[AM05] NiPt₃RhW [Cmcm], (010) surface, 14.0 Å thin film: work function = 4.81 eV
[rMS-RPBEl] SnGe4C [I-4m2], (100) surface, 7.6 Å film, hydrogen-capped: work function = 3.94 eV
[r2SCAN+SOC] Sc₂SbTe [P4/mmm], (110) surface, 14.5 Å thin film: work function = 3.54 eV
[HSE06] CoV₇ [I4/mmm], (100) surface, 4.1 Å thin film: work function = 4.70 eV
[HSE06] Zn₂Ag₃Mg₃ [Immm], (100) surface, 5.0 Å thin film: work function = 3.74 eV
[rev-vdW-DF2] IrP2 [P21/c], (010) surface, 8.7 Å film: work function = 5.33 eV
[r2SCAN+SOC] Al₃CuY₂ [Cm], (010) surface, 6.6 Å thin film: work function = 3.91 eV
[HSE06] Pd₂Nb [I4/mmm], (100) surface, 6.7 Å thin film: work function = 4.33 eV